First-principles data

Q: What does rev-vdW-DF2 on r2SCAN+rVV10 geometries give for single Cu atom on bicrystalline freestanding monolayer h-BN, 21.8° tilt boundary, 5-7 ring structure with B-B bonds (remark: not checked against measurements)?
A: The activation energy for passing through the sheet from above, starting from the landing site is 3.36 eV and the crossing barrier from the lower face to the upper face, with the landed adatom as initial state is 2.91 eV.

Q: What does CCSD(T)//ωB97X-D3(BJ) give for the gas-phase electron-impact dissociative ionization e + SnCl2I → SnCl2⁺ + I + 2e (remark: not checked against measurements)?
A: The minimum energy thermochemically required for the reaction at 0 K is 10.69 eV.

Q: What does HISS + transition-state theory with r2SCAN prefactors give for an O vacancy in amorphous InGaZnO4 of low density (5.24 g/cm³) (168-atom sample no. 8) (remark: a learned potential made the glass; not checked against measurements)?
A: The activation energy of the defect diffusion coefficient, charge +2, 100–400 °C is 1.83 eV and the log10 of the diffusion pre-exponential factor D0 in cm²/s, charge state +2, 100 to 400 °C is -1.1.

Q: What does HISS give for an N DB with three Ga back bonds near the SiO2/GaN interfaces on the polar faces (1.0 Å into the GaN from interface 2, the N face, (000-1), of GaN against SiO2, total charge 0, reaction: N• + H2 → N-H + H) (remark: one path at one site in one model; the products have a lower arrangement; not checked against measurements)?
A: The ΔEFS vs. DB⁰ + H2(g) is 0.13 eV.

Q: What does r2SCAN ΔSCF on r2SCAN+rVV10 geometries give for a surface N atom (bonded to H and 2 Si, and to Ru of the adsorbate; donating an H bond to N; 2.0 Å below the adsorbate-free surface's top heavy atom) beside intact adsorbed RuO4 on amorphous Si3N4 with areal densities of 4.3 × 10¹⁴ NH2/cm² and 4.3 × 10¹⁴ NH/cm² (0.86 nm⁻² coverage) (remark: its lab check passed, but had no case like this; one small patch, and a learned potential made the glass; the surface is metastable, as it has a lower form; a bond of the surface opens)?
A: The EB(N 1s) (adsorbate-free surface E_vac = 0, calibrated to one experimental line) is 401.94 eV, the XPS chemical shift of N 1s from the substrate component is 0.92 eV, the initial-state contribution to the substrate-referenced nitrogen 1s binding-energy shift is 0.96 eV and the core-hole screening contribution to the N 1s BE shift relative to the substrate signal is -0.04 eV.

Q: What does r²SCAN give for wurtzite Ga0.75Sc0.25N with Gd on 2.08% of the cation sites (stress-free, one quasi-random Ga35Sc12GdN48 cell) (remark: not checked against measurements)?
A: The static relative permittivity εr normal to c at constant strain is 10.63 and the static dielectric tensor component ε33 at fixed strain is 12.87.

Task: estimate the r2SCAN+rVV10 result for Mg-doped rutile TiO2 with 1 Mg replacing Ti and 1 O vacancy per 12 formula units (most stable configuration found, fully relaxed, Pm symmetry, ideal rutile axes, a ≤ b) (remark: not checked against measurements).
Answer: unit-cell edge length a 4.594 Å, b lattice parameter 4.594 Å, c-axis length 2.967 Å, V/Z 31.31 Å³ and largest deviation of α, β or γ from 90° 1.0 degrees

Q: What does r2SCAN+rVV10 give for Mn on Mo's site beside a vacancy of Te in free-standing monolayer 2H-MoTe2 (remark: such values missed their lab check)?
A: The (0/+) defect level above the top of the valence band is 0.11 eV, the (0/+) defect level below the bottom of the conduction band is 1.06 eV, the (+1/0) charge transition level relative to the vacuum level is -4.97 eV, the (-/0) defect level above the top of the valence band is 0.59 eV, the (-/0) defect level below the bottom of the conduction band is 0.59 eV and the (0/-1) charge transition level relative to the vacuum level is -4.49 eV.

Q: What does B2GP-PLYP-D3(BJ)//ωB97X-D3(BJ) give for the gas-phase reaction e + CF3CH2OCF2CHF2 → CHF2⁺ + CF3CH2OCF2 + 2e (parent molecule: 1,1,2,2-tetrafluoroethyl 2,2,2-trifluoroethyl ether) (remark: this method's mean absolute error is over its lab check's limit)?
A: The minimum energy thermochemically required for the reaction at 0 K is 12.60 eV.

Task: estimate the PBEsol on HSE06 geometries result for an O vacancy (charge 0; 2.7 Å into the amorphous Al2O3 from the interface at the Ga face (0001) of GaN; nearest its centre are Al at 1.4 Å, Al at 1.8 Å and Al at 1.9 Å) in a stack of GaN(0001)–Al2O3 interface structure (remark: atoms' shifts narrowly missed their lab check; one small model of the interface; the glass has partly ordered).
Answer: initial-state O 1s core-level shift (CLS) in binding energy due to the defect for a single atom at 3.2 Å from its centre (highest in value of 3 inequivalent sites there) 0.43 eV, initial-state Al 2p BE with the defect minus that without it, for one atom 3.2 Å from the defect center 0.57 eV, initial-state O 1s BE with the defect minus that without it, for one atom 3.3 Å from the defect center -0.14 eV, initial-state Al 2p BE with the defect minus that without it, for one atom 3.4 Å from the defect center -0.03 eV and initial-state Al 2p BE with the defect minus that without it, for one atom 3.5 Å from the defect center -0.02 eV

Q: What does ωB97M-V//ωB97X-D3(BJ) give for the gas-phase electron-impact dissociative ionization e + TiCl3(OAc) → TiCl3⁺ + OAc + 2e (remark: not checked against measurements)?
A: The minimum energy thermochemically required for the reaction at 0 K is 13.07 eV.

Q: What does RPBE//r2SCAN+rVV10 give for the reaction 1/2 N2(g) → N(surface) on bare Mo(110) following nitrogen adsorption, 4.8 × 10¹⁴ cm⁻² N added (lateral cell area of 0.84 nm²) (remark: r2SCAN+rVV10 missed its lab check)?
A: The mean reaction energy between zero coverage and this coverage is -1.42 eV and the coverage-averaged reaction energy, 3.6 nm⁻² → this coverage is -1.25 eV.